Formula  Space group  Case  Theory  Remark  Result
interstitial O in amorphous InGaZnO4 of low density (4.75 g/cm³)  -  at a site where it rests at charge 0 as a peroxide ion, with O bonded to Ga at 1.90 Å, Ga at 1.95 Å, and O bonded to Zn at 2.07 Å, In at 2.33 Å, Fermi level at the conduction band minimum, against ½O2  r2SCAN  a learned potential made the glass; not checked against measurements, and a related check on crystals missed; a single hole may be bound too weakly; one site in one model  E^f (q = -1) 0.00 eV
Rh  Fm$\bar{3}$m, cubic  Rh divacancy  RPBE  the same calculation in r2SCAN missed its lab check on diffusion in compounds, but not in pure metals  defect formation energy, ΔE$_{f}$ 3.32 eV
Ru(10$\bar{1}$5) with adsorbed CCHCH(O)CC  -  -  r²SCAN+rVV10//rev-vdW-DF2  the same calculation in rev-vdW-DF2 missed its lab check  ΔE$_{f}$ (vs. CH$_{4}$(g), H$_{2}$O(g), H$_{2}$(g)) 5.51 eV
additional O adatom on Mo(110) already carrying 10.7 O atoms/nm²  -  slab cell with a surface area of 1.12 nm²  r²SCAN+rVV10//rev-vdW-DF2  the same calculation in rev-vdW-DF2 missed its lab check on clean surfaces; the layer has a lower arrangement that the search missed  formation energy (reference species: H$_{2}$O(g), H$_{2}$(g)) -1.43 eV; ΔE$_{ads}$ relative to the clean surface (positive = weaker adsorption) 0.48 eV